First-principles data

According to HSE06, Cs3PuO4(OH)2·H2O [P21/c, No. 14] has a calculated least direct gap of 3.86 eV.

According to HSE06, BaEr2S4 [Pnma, No. 62] (remark: 4f levels left out) has a calculated least direct gap of 2.63 eV.

According to HSE06, YIn(PO4)2 [I-4m2, No. 119] has a calculated least direct gap of 5.29 eV and a calculated band gap with spin-orbit coupling of 5.29 eV.

According to HSE06, C28H32ClCuN8S4 [I-4, No. 82] has a calculated least direct gap of 3.84 eV and a calculated band gap with spin-orbit coupling of 3.77 eV.

At the HSE06 level, EuMoF6 [R-3, No. 148] shows a calculated least direct gap of 0.58 eV.

At the HSE06 level, KBaUCl6 [P-31c, No. 163] shows a calculated least direct gap of 3.22 eV.

According to HSE06, Na2Ni2MnO6 [C2/m, No. 12] has a calculated least direct gap of 2.48 eV.

At the HSE06 level, HfFeRhAl [F-43m, No. 216] shows a calculated least direct gap of 0.88 eV and a calculated band gap with spin-orbit coupling of 0.65 eV.

According to HSE06, Cs2TeO2F4 [C2/m, No. 12] has a calculated least direct gap of 5.16 eV, a calculated band gap with spin-orbit coupling of 5.16 eV and a calculated least direct gap with spin-orbit coupling of 5.16 eV.

At the HSE06 level, NiTeI2 [P21/m, No. 11] shows a calculated least direct gap of 0.84 eV and a calculated band gap with spin-orbit coupling of 0.72 eV.

At the HSE06 level, Rb2NpF8 [I4/mmm, No. 139] shows a calculated least direct gap of 3.27 eV.

According to r2SCAN, AgCd3Hf3F20 [P63/m, No. 176] has a calculated least direct gap of 0.95 eV.

At the HSE06 level, CaLaO2I [P21/m, No. 11] shows a calculated least direct gap of 5.06 eV, a calculated band gap with spin-orbit coupling of 4.81 eV and a calculated least direct gap with spin-orbit coupling of 4.81 eV.

At the HSE06 level, Ba2ScGaS5 [Cmc21, No. 36] shows a calculated least direct gap of 2.88 eV and a calculated band gap with spin-orbit coupling of 2.80 eV.

At the r2SCAN+U level, Sr2CuF6 [Pba2, No. 32] shows a calculated least direct gap of 2.91 eV.

According to HSE06, C12H9ClN4O3 [Cc] has a calculated least direct gap of 2.87 eV and a calculated band gap with spin-orbit coupling of 2.87 eV.